DFT results

## ordered Hf0.5Zr0.5O2 (No. 2), Cr interstitial, ordered alloy, under the most favorable growth conditions for the defect, Δμ_Cr = 0 eV relative to the elemental phase
r2SCAN with HSE06 band edges results
remark: a lower state may be missing; not checked against measurements
formation energy with Fermi level at valence band top (charge -4): 25.03 eV
formation energy with Fermi level in mid gap: 0.99 eV

## wurtzite beryllium oxide, Rh incorporated on the Be sublattice, under the most favourable growth conditions for the dopant, Δμ_Rh = 0 eV and Δμ_Be = -4.42 eV relative to the elemental phases
r2SCAN with HSE06 band edges results
remark: not checked against measurements
formation energy with Fermi level at valence band top (charge +1): 1.33 eV
formation energy with Fermi level at valence band top (charge 0): 4.65 eV
formation energy with Fermi level at valence band top (charge -1): 10.12 eV
formation energy with Fermi level at valence band top (charge -2): 17.22 eV
formation energy with Fermi level in mid gap: 4.65 eV

## tetragonal ordered In0.5Al0.5P (No. 115), W incorporated on the Al sublattice, under the most favourable growth conditions for the dopant, Δμ_W = -0.09 eV and Δμ_Al = -0.74 eV relative to the elemental phases
r2SCAN with HSE06 band edges results
remark: not checked against measurements
formation energy with Fermi level at valence band top (charge +2): 1.38 eV
formation energy with Fermi level at valence band top (charge +1): 1.58 eV
formation energy with Fermi level at valence band top (charge 0): 2.91 eV
formation energy with Fermi level at valence band top (charge -1): 4.72 eV
formation energy with Fermi level at valence band top (charge -2): 7.44 eV
formation energy with Fermi level in mid gap: 2.72 eV

## rhombohedral bismuth selenide (No. 166), Ir incorporated on the Bi sublattice, under the most favourable growth conditions for the dopant, Δμ_Ir = -0.17 eV and Δμ_Bi = -0.29 eV relative to the elemental phases
r2SCAN+rVV10 with HSE06 band edges results
remark: the defect may not keep this charge in a larger cell; not checked against measurements
formation energy with Fermi level at valence band top (charge +4): 1.95 eV
formation energy with Fermi level at valence band top (charge +3): 1.70 eV
formation energy with Fermi level at valence band top (charge +2): 1.49 eV

## cubic ordered Ga0.875Al0.125As (No. 216), W incorporated on the Ga sublattice, ordered alloy, 4a site coordinated by 4 As at an average distance of 2.46 Å, under the growth conditions most favorable for this defect, Δμ_W = 0 eV and Δμ_Ga = -0.75 eV relative to the elemental phases
r2SCAN with HSE06 band edges results
remark: the defect may not keep this charge in a larger cell; not checked against measurements
formation energy with Fermi level at valence band top (charge -2): 6.18 eV

## tetragonal perovskite lead titanate, Cl interstitial, chemical potentials referenced to the elemental phases
hybrid DFT (HSE06) results
remark: a lower state may be missing; the guest may have taken a host atom's site; not checked against measurements
formation energy with Fermi level at valence band top (charge +3): 1.80 eV